Compound & System & Theory & Remark & Result \\
\hline
heavily Re-doped In$_{2}$O$_{3}$ (Ia-3) with 3.12% substitution on the In sublattice (9.5×10²⁰ cm⁻³) & periodic array of neutral dopants, site beside 6 O, at the undoped r2SCAN lattice, site symmetry -3, no spin-orbit coupling & HSE06 on r²SCAN geometries & not checked against measurements & relative band velocity at E$_{F}$ (doped/undoped, with the dopant-array band-folding correction) 0.98; spectral weight of the band crossing E$_{F}$ after unfolding 97 %; site-projected band weight on Re (Fermi surface) 2.0 %; host band weight on the substitution site before doping (at the Fermi surface) 1.7 % \\
tungsten-doped Ga$_{2}$O$_{3}$ in the α (R-3c) phase (W on 3.12% of Ga sites, 1.3×10²¹ W atoms per cm³) & periodic array of neutral dopants, at the undoped r2SCAN lattice, site symmetry 3, no spin-orbit coupling & TASK on r²SCAN geometries & not checked against measurements & CB velocity ratio (doped/undoped, corrected for zone folding, at the E$_{F}$ expected for 1 e⁻ per dopant) 0.99; Bloch spectral weight of the unfolded CB where E$_{F}$ would lie if each dopant donated one electron 97 %; W character of the conduction band at the Fermi level corresponding to one electron per dopant 0.7 %; projected weight of the undoped conduction band on the atom to be replaced, at the level one electron per dopant would reach 1.7 % \\